DFT (r2SCAN) predicts that orthorhombic zirconium tungstate (ZrW₂O₈) (Pmn2₁) (remark: signs depend on the cell's orientation) has an ionic Pockels tensor component r33^ion of 1.95 pm/V, an ionic Pockels tensor component r23^ion of 2.33 pm/V, an ionic Pockels tensor component r42^ion of 1.46 pm/V, an ionic Pockels tensor component r13^ion of 0.68 pm/V and an ionic Pockels tensor component r51^ion of 0.53 pm/V.
DFT (r2SCAN) gives rhombohedral Zn₃GaRhO₆ (R3m) (remark: signs depend on the cell's orientation) an ionic Pockels tensor component r51^ion of -0.04 pm/V, an ionic Pockels tensor component r13^ion of -0.07 pm/V, an ionic Pockels tensor component r33^ion of -0.42 pm/V and an ionic Pockels tensor component r22^ion of -0.14 pm/V.
r2SCAN and r2SCAN+rVV10 predicts that YAgTe2 (P-421m) (remark: signs depend on the cell's orientation) has an ionic Pockels tensor component r41^ion of 0.86 pm/V and an ionic Pockels tensor component r63^ion of 0.05 pm/V.
r2SCAN and r2SCAN+rVV10 gives orthorhombic SrZnSnSe₄ (Ama2) (remark: signs depend on the cell's orientation) an ionic Pockels tensor component r51^ion of -2.16 pm/V, an ionic Pockels tensor component r42^ion of 0.71 pm/V, an ionic Pockels tensor component r23^ion of 0.20 pm/V, an ionic Pockels tensor component r13^ion of 0.32 pm/V and an ionic Pockels tensor component r33^ion of -0.16 pm/V.
DFT (r2SCAN) predicts that tetragonal ordered Cd₀.₂Zn₀.₈O (I4̄m2) (remark: signs depend on the cell's orientation) has an ionic Pockels tensor component r13^ion of 0.89 pm/V and an ionic Pockels tensor component r51^ion of 1.57 pm/V.
DFT (r2SCAN) gives rhombohedral ScInSeS (R3m) (remark: signs depend on the cell's orientation) an ionic Pockels tensor component r33^ion of 20.2 pm/V, an ionic Pockels tensor component r22^ion of -4.59 pm/V, an ionic Pockels tensor component r13^ion of 2.51 pm/V and an ionic Pockels tensor component r51^ion of -0.99 pm/V.
DFT (r2SCAN) gives monoclinic Zn₂(SeO₄)(TeO₃) (P2₁) (remark: signs depend on the cell's orientation) an ionic Pockels tensor component r32^ion of 3.28 pm/V, an ionic Pockels tensor component r22^ion of -3.46 pm/V, an ionic Pockels tensor component r43^ion of 1.22 pm/V, an ionic Pockels tensor component r61^ion of -1.05 pm/V, an ionic Pockels tensor component r41^ion of 0.88 pm/V and an ionic Pockels tensor component r52^ion of 0.90 pm/V.
r2SCAN and r2SCAN+rVV10 gives Tl4SiS4 (Cc) (remark: signs depend on the cell's orientation) an ionic Pockels tensor component r11^ion of -11.1 pm/V, an ionic Pockels tensor component r31^ion of -3.73 pm/V, an ionic Pockels tensor component r13^ion of -3.42 pm/V, an ionic Pockels tensor component r51^ion of -3.08 pm/V, an ionic Pockels tensor component r42^ion of -1.73 pm/V and an ionic Pockels tensor component r62^ion of 1.38 pm/V.
DFT (r2SCAN) gives CaLaAlO4 (I4mm) (remark: signs depend on the cell's orientation) an ionic Pockels tensor component r33^ion of -2.04 pm/V, an ionic Pockels tensor component r51^ion of 0.55 pm/V and an ionic Pockels tensor component r13^ion of -0.35 pm/V.
DFT (r2SCAN) gives triclinic Ag₂AlSbS₄ (P1) (remark: signs depend on the cell's orientation) an ionic Pockels tensor component r52^ion of -3.58 pm/V, an ionic Pockels tensor component r63^ion of -2.98 pm/V, an ionic Pockels tensor component r11^ion of -2.64 pm/V, an ionic Pockels tensor component r62^ion of -3.84 pm/V, an ionic Pockels tensor component r53^ion of -4.25 pm/V and an ionic Pockels tensor component r23^ion of -3.04 pm/V.
DFT (r2SCAN) gives tetragonal ZnGaAlSe₄ (I4̄) (remark: signs depend on the cell's orientation) an ionic Pockels tensor component r63^ion of -0.17 pm/V, an ionic Pockels tensor component r41^ion of -0.17 pm/V, an ionic Pockels tensor component r51^ion of 0.03 pm/V and an ionic Pockels tensor component r13^ion of -0.03 pm/V.
r2SCAN and r2SCAN+rVV10 gives tetragonal ordered Mg₀.₂₅Cd₀.₅Zn₀.₂₅Se (I4̄) (remark: signs depend on the cell's orientation) an ionic Pockels tensor component r63^ion of 0.71 pm/V, an ionic Pockels tensor component r41^ion of 0.38 pm/V, an ionic Pockels tensor component r51^ion of 0.04 pm/V and an ionic Pockels tensor component r13^ion of 0.02 pm/V.